DFT results

According to rev-vdW-DF2//r2SCAN+rVV10, the reaction Hf(NMe2)4 → C8H23HfN4* + H* (by C-H scission; Hf(NMe2)4 = tetrakis(dimethylamido)hafnium) at a full inhibitor layer of acetic acid (bound by AcOH → C2H3O2* + ½ H2; 7.2 per nm²), less one molecule per cell, on clean Pt(111) surface (cell footprint 1.67 nm²) (remark: not checked against measurements; from a constrained structure, not a true saddle) has a transition-state energy (relative to the separated reactants) of 0.49 eV, an activation barrier (from the adsorbed state) of 1.61 eV and a shift of the transition-state energy by the inhibitor (inhibited less uninhibited surface, each at its best site) of 3.25 eV.

At the optB88-vdW//r2SCAN+rVV10 level, the reaction Si-H* + MoF6 → Si-MoF5* + HF on H-passivated 4H-SiC(0001) with one H atom per top-layer Si (cell footprint 0.98 nm²) (remark: r2SCAN+rVV10 missed its lab check on barriers; its electronic state is in doubt; on the hexagonally stacked one of this polytype's two terraces) shows a transition-state energy (relative to the separated reactants) of 2.22 eV.

According to HSE06-D3(BJ)//r2SCAN+rVV10, the reaction O-H* + MoO2Cl2 → O-MoO2Cl* + HCl at a full inhibitor layer of (dimethylamino)trimethylsilane (bound by SiMe3(NMe2) + H* → SiC3H9* + C2H7N; 3.3 per nm²), less one molecule per cell, on Si0.5Ge0.5(100) with Si–Ge dimers each carrying OH on the Si and H on the Ge, the OH alternating sides along the row (cell footprint 1.22 nm²) (remark: not checked against measurements; one random arrangement of the alloy) has a transition-state energy (relative to the separated reactants) of -0.21 eV, an activation barrier (from the adsorbed state) of 0.73 eV, a shift of the transition-state energy by the inhibitor (inhibited less uninhibited surface, each at its best site) of 0.12 eV, a reaction energy (from the separated reactants to the adsorbed products) of -0.44 eV and a reaction energy (from the separated reactants to the separated products) of -0.32 eV.

At the r2SCAN+rVV10 level, the reaction [C6H6N]* + AlHMe2 → Me* + [C6H6N]AlHMe (AlHMe2 = hydridodimethylaluminium) at a full inhibitor layer of aniline (bound by aniline → C6H6N* + ½ H2; 5.4 per nm²) on bare Cu(111) (1.48 nm² cell) (remark: not checked against measurements; a lower path may exist; an inhibitor lifts off the surface, over an unknown barrier; includes a rearrangement of the surface; its electronic state is in doubt; the top may be a constrained point on the way into the layer) shows a transition-state energy (relative to the separated reactants) of 2.99 eV.

According to ωB97M-V//r2SCAN+rVV10, the reaction [C6H7N]* + HfCl4 → [C6H7N]·HfCl4 at a full inhibitor layer of aniline (bound by aniline → aniline*; 3.3 per nm²), less one molecule per cell, on amorphous HfO2 with 6.7 F per nm² (1.19 nm² cell) (remark: not checked against measurements; one patch of a glass that a learned potential made; the slab has a lower form) has a transition-state energy (relative to the separated reactants) of -0.20 eV, an activation barrier (from the adsorbed state) of 1.34 eV, a reaction energy (from the separated reactants to the adsorbed products) of -0.68 eV and a reaction energy (from the separated reactants to the separated products) of 0.69 eV.

At the optB88-vdW//r2SCAN+rVV10 level, the reaction Ru(tmm)(CO)3 → Ru(tmm)(CO)2* + CO* (Ru(tmm)(CO)3 = tricarbonyl(trimethylenemethane)ruthenium) at a full inhibitor layer of pinacolborane (bound by HBpin → BC6H12O2* + ½ H2; 2.5 per nm²), less one molecule per cell, on clean Ru(0001) surface (cell footprint 1.57 nm²) (remark: not checked against measurements; from a constrained structure, not a true saddle) shows a transition-state energy (relative to the separated reactants) of -3.40 eV, an activation barrier (from the adsorbed state) of -0.07 eV and a shift of the transition-state energy by the inhibitor (inhibited less uninhibited surface, each at its best site) of -0.25 eV.

At the HSE06-D3(BJ)//r2SCAN+rVV10 level, the reaction Mo(CO)6 → MoC6O6(NH2)* (in which the surface's Si-N bond parts, with what it took from the surface in brackets) at a full inhibitor layer of octylphosphonic acid (bound by OctPO3H2 + NH2* → PC8H18O3* + NH3; 4.3 per nm²), less one molecule per cell, on NH2/NH-terminated amorphous Si3N4 (4.3 NH2/nm², 4.3 NH/nm²) (cell footprint 1.16 nm²) (remark: not checked against measurements; from a constrained structure, not a true saddle; its edge-sharing tetrahedra may be unusually reactive; one patch of a glass that a learned potential made; the reference layer relaxed to a lower form; the slab has a lower form) shows a transition-state energy (relative to the separated reactants) of 4.00 eV, an activation barrier (from the adsorbed state) of 4.53 eV and a shift of the transition-state energy by the inhibitor (inhibited less uninhibited surface, each at its best site) of 3.12 eV.

According to rev-vdW-DF2//r2SCAN+rVV10, the reaction WOCl4 → WOCl3* + Cl* at a full inhibitor layer of butanethiol (bound by BuSH → C4H9S* + ½ H2; 6.1 per nm²), less one molecule per cell, on clean W(110) surface (cell footprint 1.48 nm²) (remark: not checked against measurements; a lower path may exist; its electronic state is in doubt; the inhibitors move aside, over an unknown barrier; the reference layer relaxed to a lower form; the top may be a constrained point on the way into the layer) has a transition-state energy (relative to the separated reactants) of -1.29 eV.

At the optB88-vdW//r2SCAN+rVV10 level, the reaction LaCp3 → La(C5H5)2* + C5H5* (LaCp3 = tris(cyclopentadienyl)lanthanum) at a full inhibitor layer of aniline (bound by aniline → C6H6N* + ½ H2; 4.5 per nm²) on bare TiN(100) (1.78 nm² cell) (remark: not checked against measurements; a surface atom is drawn up, over an unknown barrier; from a constrained structure, not a true saddle) shows a transition-state energy (relative to the separated reactants) of 6.98 eV and a shift of the transition-state energy by the inhibitor (inhibited less uninhibited surface, each at its best site) of 7.81 eV.

According to HSE06-D3(BJ)//r2SCAN+rVV10, the reaction N-H* + HfCl4 → N-HfCl3* + HCl at a full inhibitor layer of butanethiol (bound by BuSH + NH2* → C4H9S* + NH3; 3.4 per nm²), less one molecule per cell, on dimerized Si(100)-(2×1) slab bearing one NH2 per dimer along one side of the row and one H per dimer along the other (cell footprint 1.18 nm²) (remark: not checked against measurements; from a constrained structure, not a true saddle) has a transition-state energy (relative to the separated reactants) of -0.12 eV, an activation barrier (from the adsorbed state) of 1.57 eV and a shift of the transition-state energy by the inhibitor (inhibited less uninhibited surface, each at its best site) of 0.47 eV.

At the rev-vdW-DF2//r2SCAN+rVV10 level, the reaction Ru(acac)2(CO)2 → Ru(acac)(CO)2* + acac* (Ru(acac)2(CO)2 = bis(acetylacetonato)dicarbonylruthenium) on bare Mo(110) (1.54 nm² cell) (remark: r2SCAN+rVV10 missed its lab check on barriers; a higher saddle may lie on the way; a lower path may exist; a structure isn't fully relaxed; an unconfirmed saddle; the saddle may be that of another motion) shows a transition-state energy (relative to the separated reactants) of -4.84 eV and a largest barrier from a minimum on the path itself of 0.49 eV.

At the rev-vdW-DF2//r2SCAN+rVV10 level, the reaction Ru(tmm)(CO)3 → C7H5O3Ru* + H* (by C-H scission, and then H2O leaves to the gas; Ru(tmm)(CO)3 = tricarbonyl(trimethylenemethane)ruthenium) at a full inhibitor layer of ethanol (bound by EtOH + OH* → C2H5O* + H2O; 5.7 per nm²), less one molecule per cell, on wurtzite CoO(0001) with 5.7 bridging OH per nm² (a model of cobalt's native oxide) (1.40 nm² cell) (remark: not checked against measurements; from a constrained structure, not a true saddle; the inhibitors move aside, over an unknown barrier; this method nearly closes the oxide's gap) shows a transition-state energy (relative to the separated reactants) of 1.80 eV, an activation barrier (from the adsorbed state) of 2.09 eV and a shift of the transition-state energy by the inhibitor (inhibited less uninhibited surface, each at its best site) of 1.47 eV.